Calculations on a surface Cu atom (bonded to O, and to O of the adsorbate; 0.6 Å below the adsorbate-free surface's top heavy atom) beside reacted MeSO3H (split into CH3O3S (on Cu) and H (on O)) on bare Cu2O (111) substrate (surface coverage 0.81 nm⁻²) with HSE06 ΔSCF on r2SCAN+rVV10 geometries (remark: its lab check passed, but had no case like this; another termination may be more stable; the surface is metastable, as it has a lower form; includes a rearrangement of the slab; its calibration, in a metal, may not carry over; other products may be lower; less sure for a transition metal in a compound) yield a core-level Cu 2p3/2 binding energy (from the vacuum level of the adsorbate-free surface, calibrated to one measured line) of 937.67 eV.

With HSE06 hybrid DFT, we obtain for Al on Ga's site with added H near the interface of amorphous Al2O3 on β-Ga2O3(-201) (0.5 Å from interface 1 on the β-Ga2O3 side) (remark: one site in one model; not checked against measurements) a binding energy (positive if bound) relative to a free H atom (Fermi level at the VBM of β-Ga2O3) of 5.51 eV, a binding energy (positive if bound) relative to a free H atom (Fermi level at mid-gap of β-Ga2O3) of 3.42 eV and a binding energy (positive if bound) relative to a free H atom (Fermi level at the CBM of β-Ga2O3) of 1.32 eV.

Calculations on O-site F in amorphous Ga-Zn mixed oxide ([Ga]:[Zn] = 5:1) with HSE06 (relaxed in HSE06) (remark: a learned potential made the glass; not checked against measurements) yield a standard deviation over sites of the transition level (+1/-1) of 0.25 eV.

With HSE06 hybrid DFT, we obtain for the Sn-F pair (Sn_Si–F_i) in Si (net spin moment: 1 μB for charge 0, 0 μB for charge -1, metastable defect configuration for charge 0) (remark: one charge is never the lowest (negative U)) a transition level above valence band (0/-1) of 0.27 eV and a transition level below conduction band (0/-1) of 0.87 eV.

With ωB97M-V/C-PCM//B3LYP-D4, we obtain for the wet-etch step in which aqueous F⁻ breaks the Si-N bond of the SiCN cluster model SiF3-N(CH3)SiH3 (3 extra explicit H2O, [etchant] = 1 M, associative pathway) (remark: this method missed its lab check; no saddle was found, so a constrained structure stands in for it; in ωB97M-V/SMD it lies below a neighboring minimum, so is no barrier from that side) a Gibbs energy of the first transition state relative to the separated reactants (Si-F forms, 25 °C) of 38.9 kJ/mol.

With G0W0@ωB97X-D3(BJ)//ωB97X-D3(BJ), we obtain for gaseous TiOCl (name: chlorooxotitanium) (remark: not checked against measurements) a binding energy of occupied level 1 (counted from the highest, with levels of like energy grouped) of 8.6 eV, a binding energy of occupied level 2 (counted from the highest, with levels of like energy grouped) of 11.1 eV, a binding energy of occupied level 3 (counted from the highest, with levels of like energy grouped) of 11.3 eV, a binding energy of occupied level 4 (counted from the highest, with levels of like energy grouped) of 11.6 eV, a binding energy of occupied level 5 (counted from the highest, with levels of like energy grouped) of 12.0 eV and a binding energy of occupied level 6 (counted from the highest, with levels of like energy grouped) of 12.0 eV.

With rev-vdW-DF2, we obtain for NH* dissociation into H* and N* on Rh(211) with 9.4 preadsorbed NH per nm² (slab area 1.07 × 10⁻¹⁴ cm² per cell) (remark: this method missed its lab check on clean surfaces' barriers) an activation barrier from the adsorbed reactant of 0.78 eV and an energy of the transition state less that on the clean surface, both relative to the gas of 1.06 eV.

Calculations on C on O's site next to interstitial Cu in α-Al2O3 in R-3c (charge 0, C1 symmetry, atom: the defect's C, with 4 Al and 1 Cu as neighbours) with r2SCAN meta-GGA yield an on-site force constant (stiffest axis, with all other atoms held) of 34.9 eV/Å², an on-site force constant (middle axis, with all other atoms held) of 29.6 eV/Å² and an on-site force constant (softest axis, with all other atoms held) of 20.2 eV/Å².